At the PBEsol ΔSCF on r²SCAN+rVV10 geometries level, a surface Ru atom (bonded to 9 Ru, and to 2 O of the adsorbate; 1.1 Å below the adsorbate-free surface's top heavy atom) beside reacted O2 (split into 2 × O (on Ru)) on O-precovered Ru(0001) (0.25 ML, hcp sites, 2×2) (surface coverage 0.99 nm⁻²) (remark: other products may be lower) shows a core-level Ru 3d5/2 binding energy (from the Fermi level, calibrated to one measured line) of 280.13 eV and a core-level Ru 3d5/2 binding-energy shift (relative to the substrate's own line) of 0.14 eV.